Simulation summary

Task: estimate the DFT (r2SCAN) result for the (321) surface of Nb6OsAl (space group Pm-3).
Answer: work function 3.87 eV

Task: estimate the DFT (r2SCAN) result for the manganese boride Mn23B6 (space group Fm-3m, #225) (remark: the magnetic order is undecided).
Answer: net moment 0.23 μB per atom

Task: estimate the DFT (r2SCAN) result for CoAl3 (space group C2/m).
Answer: density 4.07 g/cm³, energy above competing phases 1 meV/atom, cohesive energy 4.24 eV/atom and states at Fermi level 0.24 per eV per atom

Q: What does DFT (r2SCAN) give for the magnesium mercury tin phosphide MgHgSn2P4 (space group I-4, #82)?
A: The volume is 25.2 Å³ per atom.

Q: What does DFT (r2SCAN) give for Ir16SbSi15 (space group Cm, #8)?
A: The volume is 14.5 Å³ per atom.

Task: estimate the r2SCAN, against HSE06's band edges result for the F interstitial (F_i) in hexagonal cadmium telluride (space group P63mc, #186).
Answer: defect's donor level, below the conduction-band bottom 1.37 eV, defect's acceptor level, above the valence-band top 0.18 eV and defect's deepest level, from the nearer band edge 0.18 eV

Task: estimate the DFT (r2SCAN) result for the strontium calcium iridium oxide Sr3CaIr2O9 (space group P21/c, #14).
Answer: density 6.98 g/cm³, energy above competing phases 6 meV/atom, cohesive energy 5.34 eV/atom and states at Fermi level 0.18 per eV per atom

Q: What does a learned potential (on structures that it relaxed and DFT didn't) give for Mn3Fe3Ga2 (space group Pmmm) (ion: Fe, by: vacancy, directions: 1)?
A: The migration barrier for Fe by vacancies along the easiest path, by a learned potential is 1.11 eV.

Task: estimate the r2SCAN+D4 result for silver(II) nitrate (space group C2/c, #15).
Answer: bulk modulus 25 GPa

Task: estimate the DFT (r2SCAN) result for the (061) face of yttrium aluminum hydride Y2AlH2 (space group Cmcm, #63).
Answer: work function 3.54 eV

Q: What does r2SCAN+rVV10 give for the hafnium zirconium carbide HfZr2C3 (space group P-3m1, #164)?
A: The energy of formation is -1.06 eV per atom.

Task: estimate the hybrid DFT (HSE06) result for perovskite GdO3Ti.
Answer: volume 11.8 Å³ per atom

Q: What does DFT (r2SCAN) give for the (112) surface of CuAu-ordered Ga2AsP (space group P-4m2) (against: water)?
A: The semilocal ionisation energy is 5.28 eV and the semilocal electron affinity is 3.77 eV.

Q: What does DFT (r2SCAN) give for the silver cadmium vanadium oxide AgCdVO4 (space group Pnma, #62)?
A: The density is 5.94 g/cm³, the energy above competing phases is -22 meV/atom and the cohesive energy is 4.61 eV/atom.

Q: What does DFT (r2SCAN) give for the L12 MnPd3(221) surface (space group Pm-3m, #221)?
A: The surface energy is 1.68 J/m².

Task: estimate the DFT (r2SCAN) result for the radium manganese phosphide RaMn2P2 (space group I4/mmm, #139).
Answer: energy of formation -1.00 eV per atom